Calculated properties

AM05 run on Li6FeCl8 Suzuki phase, Br_{Cl} center (6-fold site), x_Br = 12.5% (remark: doubtful: the average over energy may be far from the value at the Fermi level itself, and can even change the other way) finished: mean density of states in a window of roughly ±0.4 eV centred on E_F = 0.280 states/eV per atom
DFT (PBEsol) run on tetragonal ZrTa4 (I4/m) finished: mean density of states in a window of roughly ±0.4 eV centred on E_F = 1.346 states/eV per atom